{"formula": "AcAgOS", "sg": "P4/nmm", "case": "on the lattice of AcAgOSe", "xc": "r²SCAN", "wavenumber of the lowest-lying optical phonon at the Brillouin zone centre (negative if imaginary) [cm-1]": 19.67}
{"formula": "Pb2SeTe", "sg": "Pmm2", "case": "+0.8% uniaxial strain along [010]", "xc": "PBEsol", "wavenumber of the lowest-lying optical phonon at the Brillouin zone centre (negative if imaginary) [cm-1]": -37.39}
{"formula": "monoclinic As2Se3", "xc": "r²SCAN+D3(BJ)", "wavenumber of the lowest-lying optical phonon at the Brillouin zone centre (negative if imaginary) [cm-1]": 19.12}
{"formula": "potassium tin hydride K2SnH6", "sg": "P-3m1", "xc": "LDA", "wavenumber of the lowest-lying optical phonon at the Brillouin zone centre (negative if imaginary) [cm-1]": 117.0}
{"formula": "InGaAl2Sb3As", "sg": "Cm", "xc": "PBEsol", "wavenumber of the lowest-lying optical phonon at the Brillouin zone centre (negative if imaginary) [cm-1]": 54.35}
{"formula": "LiLaTe2", "sg": "P3m1", "xc": "PET-OMat-S (machine-learned potential)", "wavenumber of the lowest-lying optical phonon at the Brillouin zone centre (negative if imaginary) [cm-1]": 70.16}
{"formula": "AgSb3O6", "sg": "P2/m", "xc": "PBEsol", "wavenumber of the lowest-lying optical phonon at the Brillouin zone centre (negative if imaginary) [cm-1]": -215.1}
{"formula": "GeZr2O6", "sg": "Cm", "case": "on the lattice of HfZr2O6", "xc": "r²SCAN", "wavenumber of the lowest-lying optical phonon at the Brillouin zone centre (negative if imaginary) [cm-1]": -150.6, "average electronic part of the relative permittivity": 4.373, "directionally averaged long-wavelength refractive index": 2.091}
{"formula": "BaPt3", "sg": "R-3m", "case": "-4.5% uniaxial strain along [11-20]", "xc": "PBEsol", "wavenumber of the lowest-lying optical phonon at the Brillouin zone centre (negative if imaginary) [cm-1]": 33.96}
{"formula": "chalcopyrite ZnSnAs2", "case": "-2.4% uniaxial strain along [001]", "xc": "vdW-DF2", "remark": "doubtful: differences from other cells or methods may come from unequal k-meshes, smearings or other settings", "wavenumber of the lowest-lying optical phonon at the Brillouin zone centre (negative if imaginary) [cm-1]": 53.24}
{"formula": "InGa5Bi6", "sg": "P3m1", "case": "at 4 GPa", "xc": "r²SCAN", "wavenumber of the lowest-lying optical phonon at the Brillouin zone centre (negative if imaginary) [cm-1]": 17.13}
{"formula": "Ba2Ir2CoRhB4", "sg": "C222", "xc": "PET-OMat-S (machine-learned potential)", "wavenumber of the lowest-lying optical phonon at the Brillouin zone centre (negative if imaginary) [cm-1]": 66.29}